{"compound": "Y3RhAl3Ge2", "space_group": "P-62m, #189", "method": "AM05", "ΔEf [eV per atom]": -0.9}
{"compound": "Be2Sn2P3Bi", "space_group": "C2", "method": "HSE06", "ΔEf [eV per atom]": -0.1}
{"compound": "Zn4Ag4Ge", "space_group": "I4/mmm", "method": "r²SCAN", "ΔEf [eV per atom]": 0.1}
{"compound": "W2V2Ge3Si5", "space_group": "P4mm, #99", "method": "LDA", "ΔEf [eV per atom]": -0.3}
{"compound": "ScSbO4", "space_group": "Cmmm", "method": "PBEsol", "ΔEf [eV per atom]": -2.4}
{"compound": "TiPt5P", "space_group": "P4/mmm, #123", "method": "TPSS", "remark": "doubtful: it includes the strain energy of another functional's geometry", "ΔEf [eV per atom]": -0.6}
{"compound": "Be2ZnCdSe4", "space_group": "I-4, #82", "method": "r2SCAN+D4", "ΔEf [eV per atom]": -0.8}
{"compound": "CaTiIr2", "space_group": "P4/mmm, #123", "method": "HSE06", "remark": "doubtful: it includes the strain energy of another functional's geometry", "ΔEf [eV per atom]": -0.7}
{"compound": "InGa3As2Sb2", "space_group": "Amm2, #38", "method": "PET-OMAD-S (machine-learned potential)", "ΔEf [eV per atom]": -0.2}
{"compound": "CsH2I", "space_group": "Pmmn, #59", "method": "PBEsol+D3(BJ)", "ΔEf [eV per atom]": -0.9}
{"compound": "Cd4HgSe5", "space_group": "I-4, #82", "method": "LDA", "remark": "doubtful: it includes the strain energy of another functional's geometry", "ΔEf [eV per atom]": -0.5}
{"compound": "Rb2Li3I5", "space_group": "C2/m, #12", "method": "PET-MAD-S 1.6 (machine-learned potential)", "ΔEf [eV per atom]": -1.6}
{"compound": "YAl3Hf2N4", "space_group": "Cm, #8", "method": "rVV10", "ΔEf [eV per atom]": -1.0}
{"compound": "Ga2AlBSb4", "space_group": "I-42m, #121", "method": "PBEsol", "ΔEf [eV per atom]": 0.1}
{"compound": "SnO2", "space_group": "P3221", "measured": "SnO2 (tetragonal, P42/mnm): formation enthalpy -580.7 kJ/mol, or -2.006 eV/atom (298 K)", "method": "PBEsol", "ΔEf [eV per atom]": -1.4}
{"compound": "TiMoP2", "space_group": "P-3m1, #164", "method": "PBEsol+SOC", "ΔEf [eV per atom]": -1.0}
{"compound": "Rb2Ra2SO2", "space_group": "C2/m, #12", "method": "vdW-DF2", "ΔEf [eV per atom]": -2.0}
{"compound": "Pd3PtIn4", "space_group": "Pm, #6", "method": "r2SCAN+SOC", "remark": "doubtful: it includes the strain energy of another functional's geometry", "ΔEf [eV per atom]": -0.5}
{"compound": "W2Ru3PtNi2", "space_group": "Fmmm, #69", "method": "r2SCAN-L", "remark": "doubtful: it includes the strain energy of another functional's geometry", "ΔEf [eV per atom]": 0.0}
{"compound": "Li3TaSe2Te2", "space_group": "Cmm2, #35", "method": "HSE06", "ΔEf [eV per atom]": -1.0}
{"compound": "CuAlSeS", "space_group": "Cm, #8", "method": "HSE06", "ΔEf [eV per atom]": -0.7}
{"compound": "Y4HfZr3Sb4", "space_group": "C2/m, #12", "method": "HSE06", "ΔEf [eV per atom]": -0.9}
{"compound": "NbRhCo2Ni2", "space_group": "Imm2, #44", "method": "MS1", "remark": "doubtful: it includes the strain energy of another functional's geometry", "ΔEf [eV per atom]": -0.2}
{"compound": "Ta4AuC2P", "space_group": "P-6m2, #187", "method": "LDA", "ΔEf [eV per atom]": -0.7}